{"compound": "gaseous CoCl2(tmeda)", "system": "name: dichloro(tetramethylethylenediamine)cobalt", "method": "G0W0@ωB97X-D3(BJ)//ωB97X-D3(BJ)", "remark": "not checked against measurements", "binding energy of occupied level 31 counted down from the HOMO, degenerate levels counted once [eV]": 16.0, "binding energy of occupied level 32 counted down from the HOMO, degenerate levels counted once [eV]": 16.1, "binding energy of occupied level 33 counted down from the HOMO, degenerate levels counted once [eV]": 16.5, "binding energy of occupied level 34 counted down from the HOMO, degenerate levels counted once [eV]": 16.6, "binding energy of occupied level 35 counted down from the HOMO, degenerate levels counted once [eV]": 17.1, "binding energy of occupied level 36 counted down from the HOMO, degenerate levels counted once [eV]": 17.7}
{"compound": "gaseous Mn(OH)(acac)", "system": "name: (acetylacetonato)(hydroxo)manganese", "method": "G0W0@ωB97X-D3(BJ)//ωB97X-D3(BJ)", "remark": "not checked against measurements", "binding energy of occupied level 31 counted down from the HOMO, degenerate levels counted once [eV]": 16.9, "binding energy of occupied level 32 counted down from the HOMO, degenerate levels counted once [eV]": 18.0, "binding energy of occupied level 33 counted down from the HOMO, degenerate levels counted once [eV]": 19.6, "binding energy of occupied level 34 counted down from the HOMO, degenerate levels counted once [eV]": 22.8, "binding energy of occupied level 35 counted down from the HOMO, degenerate levels counted once [eV]": 24.1, "binding energy of occupied level 36 counted down from the HOMO, degenerate levels counted once [eV]": 24.9}